Simulation summary

Task: estimate the DFT-HSE06 result for a Fe interstitial defect (Feᵢ) in 4H-SiC (#186) (4H polytype, charge 0, spin 1, about C3v symmetry, nucleus: Si with 4 C at 1.81 to 1.89 Å, 3.86 Å from the atom with the most spin, mean of 3 alike) (remark: the isotropic part lacks core polarization).
Answer: smallest-magnitude principal value of the ²⁹Si hyperfine tensor -11.5 MHz, ²⁹Si A-tensor principal component of second-largest magnitude -11.6 MHz and ²⁹Si HF tensor principal value Aii (largest in magnitude) -14.9 MHz

Task: estimate the DFT-HSE06 result for Ge on Si's site next to a vacancy of Si in diamond cubic Si (Fd-3m) (charge +1, spin 1/2, about Cs symmetry, nucleus: Si with 4 Si at 2.36 Å, 5.92 Å from the atom with the most spin) (remark: sensitive to the k-mesh; the isotropic part lacks core polarization).
Answer: smallest-magnitude principal value of the ²⁹Si hyperfine tensor -8.94 MHz, ²⁹Si A-tensor principal component of second-largest magnitude -9.32 MHz and ²⁹Si HF tensor principal value Aii (largest in magnitude) -15.2 MHz